## C (carbon) in Fd3̄m, no. 227, substitutional Ag impurity, charge +2, spin 1/2, about C3v symmetry, nucleus: C with 4 C at 1.49 to 1.56 Å and 1 Ag at 2.53 Å, 1.49 Å from the atom with the most spin, mean of 3 alike
HSE06 results
isotropic ¹³C hyperfine coupling constant: -20.6 MHz
b(¹³C) (where A∥ = a + 2b): 1.67 MHz
atomic spin population (Voronoi partitioning): 0.003 electrons
atomic s spin population ρ_s (PAW sphere): -0.003 electrons
net p-electron spin within the atom's projector augmented-wave sphere: -0.008 electrons

## 4H-silicon carbide, Si-site Be, 4H polytype, charge -1, spin 1/2, on the hexagonal site of Si, about Cs symmetry, nucleus: C with 4 Si at 1.88 to 1.90 Å, 2.95 Å from the atom with the most spin
DD-PBE0 on HSE06 geometries results
isotropic ¹³C hyperfine coupling constant: 10.2 MHz
b(¹³C) (where A∥ = a + 2b): 4.36 MHz
atomic spin population (Voronoi partitioning): 0.039 electrons